Calculated properties

hexafluorobutadiene adsorbed on fluorinated monoclinic ZrO2(-111), with 18.0 F per nm², molecular adsorption, coverage 0.75 nm⁻² by r2SCAN+rVV10 (remark: the surface is metastable, as it has a lower form) → shortest F(adsorbate)-Zr(surface) bond length 2.69 angstrom, largest C-F bond length change upon adsorption 0.038 angstrom